DFT results

We ran HSE06 ΔSCF on r²SCAN+rVV10 geometries on a C atom (in a molecule with no bond to the surface; bonded to H, C and N; one of 2 alike) of intact adsorbed imidazole on OH-terminated α-cristobalite SiO₂(101) bearing 4.9 single Si–OH groups per square nanometer (coverage 0.61 per nm²) (remark: its lab check passed, but had no case like this) and found that its E_B(C 1s) (adsorbate-free surface E_vac = 0, calibrated to one experimental line) is 290.83 eV.
When a C atom (bonded to O and W; one of 3 alike) of intact adsorbed W(CO)6 on bare Ru(0001) (coverage 0.99 per nm²) is calculated with r²SCAN ΔSCF on r²SCAN+rVV10 geometries (remark: its lab check passed, but had no case like this; at best metastable, as a reacted form is lower), the binding energy E_b of the carbon 1s level with respect to the Fermi energy after calibration to one experimental line is 285.76 eV.
When a C atom (bonded to H, 2 C and Mg; one of 5 alike) of intact adsorbed MgCp2 on hydroxylated (1̄11) surface of monoclinic HfO₂ with 2.3 terminal and 2.3 bridging OH groups per nm² (coverage 0.76 per nm²) is calculated with r²SCAN ΔSCF on r²SCAN+rVV10 geometries (remark: its lab check passed, but had no case like this; partly dissociated, with a bond stretched by over 18%), the E_B(C 1s) (adsorbate-free surface E_vac = 0, calibrated to one experimental line) is 288.50 eV.